InAl5AsSb5 in P3m1, at 1.5 GPa by hybrid DFT (HSE06) -> theoretical minimum direct band gap 1.261 eV
InB3Sb2As2 in Amm2, orthorhombic, -4.5% biaxial strain in the (001) plane, other dimensions held by DFT (PBEsol) -> mean density of states in a window of roughly ±0.2 eV centred on EF 0.190 states/eV per atom, strain energy 51.72 meV/atom, mean in-plane stress σ∥ (positive = tensile) -10.64 GPa